## a-HfO2 (6.7 F/nm²), Cl atom (bonded to B, and to Hf of the surface; Cl-B 1.87 Å, Cl-surface Hf 3.00 Å) of intact adsorbed BCl3, coverage 0.84 × 10¹⁴ cm⁻²
HSE06 ΔSCF on r²SCAN+rVV10 geometries results
remark: not checked against measurements; one small patch, and a learned potential made the glass; the surface is metastable, as it has a lower form
chemical shift ΔE_b of the chlorine 2p3/2 binding energy relative to chlorine bonded to boron in BCl3 vapour: -2.06 eV